Calculated properties

According to HSE06 ΔSCF on r²SCAN geometries, Be incorporated on the Ga sublattice complexed with Al incorporated on the Ga sublattice in gallium mononitride (GaN) (charge -1, atom: Be with 4 N at 1.82 to 1.85 Å, part of the defect) (remark: such values missed their lab check, which had only other elements) has a Be 1s XPS chemical shift vs. Be on the Ga site (q = -1) of 0.07 eV.